At the DFT-PBEsol level, Li2RbCsSiO4 (space group P-1, No. 2) shows an effective mass of electrons of 0.44 m0.

According to PBEsol+SOC, ScBr3 (space group P63/m, No. 176) (remark: doubtful) has an effective mass of electrons of 1.32 m0.

At the DFT (LDA) level, LaYCN2O2 (space group P3m1) shows an effective mass of electrons of 0.89 m0.

According to DFT-r2SCAN, AcCuF6 (space group R-3m) (remark: not the ground state; doubtful) has an effective mass of electrons of 1.39 m0.